Simulation summary

ordered InTe0.25S0.75 [Pm, #6] by HSE (remark: doubtful: it includes the strain energy of another functional's geometry) → formation enthalpy -0.51 eV atom⁻¹
B2PAs(110) [I-42d, #122], d_slab = 8.2 Å by HISS → computed direct band gap 2.003 eV
hafnium nickel silicide (HfNi2Si2) [I4/mmm, #139], Cu_Ni, with 10% copper by GGA-PBEsol → average DOS within approximately ±0.4 eV of the Fermi level 0.501 states/eV per atom
lithium lanthanum germanide (LiLaGe2) [Pnma, #62] by HSE12s → average DOS within approximately ±0.4 eV of the Fermi level 0.224 states/eV per atom
Sr2La3ScSn2O12 [R3, #146] by HSE → formation enthalpy -2.94 eV atom⁻¹
La6SbBi5 [C2/m, #12], Sn_Bi (site 1 of 3), 1 out of 15 by r²SCAN → cell length a 8.139 Å, length of lattice vector b 14.09 Å, lattice parameter c 8.130 Å, mean distance between the dopant and its 6 nearest neighbours 3.298 Å, change in cell volume per atom -0.109 %
Y4PtAl3 intermetallic [Pmm2, #25], Ir_Pt, 1 out of 4 by rev-vdW-DF2 (remark: doubtful: it includes the strain energy of another functional's geometry) → substitution energy 0.70 eV
ordered Si0.5Ge0.5 [Pmmn, #59], Ga_Si, 1 out of 16 by GGA-PBEsol → computed E_LUMO − E_HOMO 0.000 eV